{"compound": "amorphous InGaZnO₄ (a-InGaZnO₄)", "system": "Ga atom (bonded to 5 O; 3.38 Å from the defect) at an O vacancy (charge +2; the missing O was bonded to 2 Ga and 1 Zn; nearest metals Ga at 2.3 Å, Zn at 2.6 Å, Ga at 3.0 Å, Ga at 3.4 Å and Zn at 3.4 Å)", "method": "LAK on r2SCAN geometries", "remark": "such values missed their lab check; a learned potential made the glass", "⁷¹Ga NMR quadrupolar coupling parameter C_Q [MHz]": 8.3}